First-principles data

* Al(C2H5)2(EtCp) adsorbed on Al-terminated Ni2Al3(10-11): rev-vdW-DF2 (remark: this method missed its lab check on binding energies; an adsorbate's ring lies on the surface, and has nearly left its metal) G_ads (harmonic), 10 Pa, 200 °C -0.68 eV, G_ads (harmonic), 10 Pa, 300 °C -0.38 eV, G_ads (harmonic), 10 Pa, 400 °C -0.08 eV
* fluorine substituting for oxygen in amorphous indium zinc oxide with In:Zn = 1:2, at an O site with original In–O bond lengths of 2.11, 2.13, 2.26 and 2.32 Å: DD-PBE0 (remark: a learned potential made the glass; not checked against measurements; one site in one model; may include the glass's own relaxation; includes a lasting rearrangement of the glass) Fermi level, counted upwards from the conduction band minimum, at which the ion takes two electrons and parts into a neutral O vacancy and a distant ion (charge +1) 0.17 eV
* In2O3 with an amorphous structure, O atom (neighbours In at 2.08 Å (which has 5 O), In at 2.18 Å (5 O), In at 2.19 Å (5 O), In at 2.27 Å (5 O); 2.58 Å from the defect) at an O vacancy holding one H (charge +1; as H on metal; the missing O was bonded to 4 In; nearest metals In at 1.9 Å, In at 2.2 Å, In at 2.2 Å, In at 2.7 Å and In at 3.4 Å): LAK ΔSCF on r2SCAN geometries (remark: not checked against measurements; a learned potential made the glass; without the cell's charged background, about 0.2 eV higher per unit of positive charge) XPS chemical shift ΔEb of the O 1s level relative to its mean in the defect-free film 0.75 eV
* corundum (Al2O3), nearest-neighbor C_O–C_O pair, charge -1, spin 1/2, about C1 symmetry, nucleus: O with 4 Al at 1.87 to 1.93 Å, 2.81 Å from the atom with the most spin: DD-PBE0 on HSE06 geometries Fermi contact hyperfine coupling a_iso of ¹⁷O -11.4 MHz, ¹⁷O dipolar hyperfine coupling T (A∥ = a_iso + 2T) -2.51 MHz, ¹⁷O quadrupolar coupling constant CQ 2.22 MHz, net spin within the atom's Voronoi cell 0.016 electrons
* AlTi (P4/mmm), L1₀ lattice, sheared in the [1-10] direction on the (110) plane, remaining stresses relaxed: r2SCAN G (small strain) 50 GPa
* O_i in low-density a-InGaZnO4 (ρ = 5.24 g/cm³), charge -2, as an oxide ion, with O bonded to Ga at 1.82 Å, Ga at 1.97 Å, In at 2.19 Å: r2SCAN (remark: a learned potential made the glass) maximum harmonic wavenumber ν̃_max of the defect atoms, host held fixed 687 cm^-1, atoms-in-molecules (AIM) charge on that oxygen atom -1.31 e
* zircon-type HfSiO4, nearest-neighbor V_O–Y_Hf pair, lowest-energy configuration for each charge state: DD-r2SCAN (remark: not checked against measurements) (1-/1+) transition level above the valence band 4.40 eV, linear pressure coefficient of ε(+1/-1) − E_VBM -10 meV/GPa, pressure coefficient of the (+1/-1) transition level relative to the conduction band, as depth below the CBM 34 meV/GPa
* bare CoSi2(111), ending in a Si-Co-Si trilayer, surface Co atom (bonded to 7 Si, and to Cl and Mo of the adsorbate; 0.4 Å below the adsorbate-free surface's top heavy atom) beside reacted MoOCl4 (split into Cl2MoO (on Co and Si), Cl (on Si) and Cl (on Co and Si)), coverage 0.91 per nm²: r2SCAN+rVV10 (remark: other products may be lower) min. Co-Si bond distance 2.35 angstrom, largest bond length d(Co–Si) 2.46 angstrom, Co(surface)-Cl(adsorbate) bond distance 2.42 angstrom, Co(surface)-Mo(adsorbate) bond distance 2.59 angstrom
* a-In–Ga–Zn–O with cation ratio In:Ga:Zn = 1:3:6, O atom (bonded to 2 Ga and 1 Zn; 2.88 Å from the defect) at an O vacancy holding one H (charge -1; as H on metal; the missing O was bonded to 1 In, 1 Ga and 2 Zn; nearest metals Zn at 1.6 Å, Zn at 1.8 Å, Ga at 2.2 Å, In at 2.3 Å and Zn at 2.6 Å): LAK on r2SCAN geometries (remark: such values missed their lab check; a learned potential made the glass; it may ionize in a larger cell; metals trap two of the electrons, and in HSE06 such forms are almost never as stable as charge +1) C_Q (e²qQ/h) of ¹⁷O 4.48 MHz
* monoclinic ZrO2 (P21/c), Nb on Zr's site next to Si on Zr's site, charge -1, spin 1, about C1 symmetry, nucleus: O with 3 Zr at 2.14 to 2.22 Å and 1 Nb at 2.21 Å, 2.21 Å from the atom with the most spin: HSE06 smallest-magnitude principal value of the ¹⁷O hyperfine tensor 1.95 MHz, oxygen-17 hyperfine interaction tensor eigenvalue with the middle absolute value -3.83 MHz, oxygen-17 hyperfine interaction tensor eigenvalue farthest from zero 4.61 MHz, core-polarization contribution to the ¹⁷O isotropic hyperfine coupling constant 0.82 MHz
* gas-phase ligand exchange Hf(N(CH3)2)3Cp + AlCl3 → Hf(N(CH3)2)2CpCl + Al(N(CH3)2)Cl2: PBE0-D3(BJ)//ωB97X-D3(BJ) (remark: not checked against measurements) ΔrH(298 K) -65.1 kJ/mol
* bare Ta(110), surface Ta atom (bonded to H and 10 Ta, and to C and Pt of the adsorbate; level with the adsorbate-free surface's top heavy atom) beside reacted Pt(MeCp)Me3 (split into C8H13Pt (on Ta) and CH3 (on Ta)), coverage 0.81 per nm²: RPBE ΔSCF on r2SCAN+rVV10 geometries (remark: its lab check passed, but had no case like this; other products may be lower) Ta 4f7/2 BE (vs. EF, one-point calibration to experiment) 21.94 eV, Ta 4f7/2 core-level shift with respect to the substrate line 0.38 eV
* clean wurtzite ZnO(10-10), ordered monolayer of the amine C10H6F17N (R-NH2 → RNH2*, R = 1H,1H,2H,2H-perfluorodecyl), coverage 2.98 molecules nm⁻², 1 per surface cell: rev-vdW-DF2 (remark: this kind of calculation missed its lab check; such tilts were far too large) angle between the chain axis and the surface normal 43 deg
* reaction Ti(N(CH3)2)3(Cp)* → Ti(cyclo[CCHCHCHCH])(N(CH3)2)3* + H* on Si-terminated C54-TiSi2(111) precovered with 7.7 CH3 per nm², in-plane cell area 1.82 nm²: harmonic transition-state theory on r2SCAN+rVV10//rev-vdW-DF2 (remark: the same calculation in rev-vdW-DF2 missed its lab check on clean surfaces' barriers; the surface itself rearranges; an adsorbed state may be short-lived; the barrier may be too high, as the path starts above the reactants' lowest state; the layer rearranges into a higher form than its reference, and a lower one may exist; may be too fast, as any rise to the separated fragments isn't counted) decadic logarithm of the forward rate coefficient in s⁻¹ at 200 °C -18.2, decadic logarithm of the forward rate coefficient in s⁻¹ at 300 °C -13.2, decadic logarithm of the forward rate coefficient in s⁻¹ at 400 °C -9.7
* gas-phase formation of SiH3SiCl3 and SiCl3N(CH3)2 from SiH3N(CH3)2 and Si2Cl6 by silylation: ωB97X-D3(BJ) ΔS‡ (298 K, 1 bar, singlet path, vs. separated reactants) -214.5 J/(mol K), change in zero-point energy on going from the free reactants to the singlet transition state 10.2 kJ/mol
* MgO (Fm-3m), Fe migration by the interstitial mechanism, path: the lowest for long-range travel, charge 0: r2SCAN (remark: a rival form or path lies close; the supercell may bias an open shell's anisotropy; a doubtful electronic state; not checked against measurements) energy barrier to migration with the cell volume changed hydrostatically by -1.5% 0.066 eV, energy barrier to migration with the cell volume changed hydrostatically by +1.5% 0.099 eV, Em at -2% biaxial (001) in-plane strain, most favourable orientation 0.150 eV, migration energy at -1% strain under uniaxial stress along [110], most favorable orientation 0.093 eV